hybrid DFT (HSE06) gives an N atom (bonded to 3 Si at 1.76 to 1.79 Å; 1.8 Å from the defect's centre; 0.9 Å into the 4H-SiC from the interface) at a Si dangling bond (backed by two C and one N) (charge 0; spin moment 1 μB; 0.7 Å into the 4H-SiC from the interface) in a stack of nitrided SiO2 on 4H-SiC(11-20) (remark: one small model of the interface) a ground-state intrinsic atomic orbital (IAO) charge on the nitrogen atom of -1.05 e. hybrid DFT (HSE06) gives an N atom (bonded to 1 H at 1.02 Å, 2 Si at 1.82 Å and 1 Ga at 2.01 Å; bonded to the added H; 1.2 Å into the amorphous Si3N4 from the interface at the metal face (0001) of Al0.25Ga0.75N) at interstitial H (charge +1; 1.5 Å into the amorphous Si3N4 from the interface at the metal face (0001) of Al0.25Ga0.75N) in a stack of slab of Al₀.₂₅Ga₀.₇₅N with Si₃N₄-covered polar faces (remark: one small model of the interface) a ground-state intrinsic atomic orbital (IAO) charge on the nitrogen atom of -0.90 e. hybrid DFT (HSE06) predicts that an N atom (bonded to 1 Al at 1.90 Å and 3 Ga at 1.96 Å; 1.0 Å into the Al0.25Ga0.75N from the interface at the Ga face (0001) of GaN) in a stack of Al₀.₂₅Ga₀.₇₅N/GaN(0001) with the Al₀.₂₅Ga₀.₇₅N coherently strained to the substrate (remark: one small model of the interface; the alloy is an ordered stand-in) has a ground-state intrinsic atomic orbital (IAO) charge on the nitrogen atom of -0.91 e. hybrid DFT (HSE06) predicts that an N atom (bonded to 2 Si at 1.63 Å with an angle of 116°; 0.0 Å from the defect's centre; 3.8 Å into the amorphous Si4O5N2 from the interface) at an N dangling bond (backed by two Si) (charge -1; 3.8 Å into the amorphous Si4O5N2 from the interface) in a stack of Si(001)–Si₄O₅N₂ interface (remark: one small model of the interface) has a ground-state intrinsic atomic orbital (IAO) charge on the nitrogen atom of -1.20 e. hybrid DFT (HSE06) gives an N atom (bonded to 3 Si at 1.62 to 1.75 Å; 5.5 Å into the amorphous Si3N4 from the interface) in a stack of Si(111)–Si₃N₄ interface (remark: one small model of the interface) a ground-state intrinsic atomic orbital (IAO) charge on the nitrogen atom of -1.12 e. hybrid DFT (HSE06) predicts that an N atom (bonded to 4 Ga at 1.90 to 2.05 Å; 5.2 Å from the defect's centre; 0.8 Å into the GaN from the interface at the N face (000-1) of GaN) at an N vacancy (charge +1; 5.9 Å into the GaN from the interface at the N face (000-1) of GaN) in a stack of slab of GaN with SiO₂-covered polar faces (remark: one small model of the interface) has a ground-state intrinsic atomic orbital (IAO) charge on the nitrogen atom of -0.88 e. hybrid DFT (HSE06) predicts that an N atom (bonded to 2 Si at 1.75 to 1.78 Å and 1 Ga at 1.98 Å; 2.7 Å from the defect's centre; 1.3 Å into the amorphous Si3N4 from the interface at the Ga face (0001) of GaN) at an N vacancy (charge -1; 1.5 Å into the amorphous Si3N4 from the interface at the Ga face (0001) of GaN) in a stack of slab of GaN with Si₃N₄-covered polar faces (remark: one small model of the interface; a bond of the stack has broken) has a ground-state intrinsic atomic orbital (IAO) charge on the nitrogen atom of -1.02 e.